Computed values

Formula, Space group, Theory, Result
HfCuNaTeSe2, Cmcm, DFT (r2SCAN), average partial charge on sodium by Bader partitioning 0.87 e; average partial charge on copper by Bader partitioning 0.21 e; average partial charge on hafnium by Bader partitioning 2.02 e; average partial charge on tellurium by Bader partitioning -0.89 e; average partial charge on selenium by Bader partitioning -1.10 e
ZnNiSc2, P4/mmm, DFT (r2SCAN), average partial charge on scandium by Bader partitioning 1.47 e; average partial charge on nickel by Bader partitioning -1.68 e; average partial charge on zinc by Bader partitioning -1.26 e
VAlMg30O32, P4/mmm, r2SCAN+U, average partial charge on magnesium by Bader partitioning 1.74 e; average partial charge on aluminum by Bader partitioning 2.57 e; average partial charge on vanadium by Bader partitioning 0.98 e; average partial charge on oxygen by Bader partitioning -1.74 e
ZrKS2, R-3m, DFT (r2SCAN), average partial charge on potassium by Bader partitioning 0.79 e; average partial charge on zirconium by Bader partitioning 1.97 e; average partial charge on sulfur by Bader partitioning -1.38 e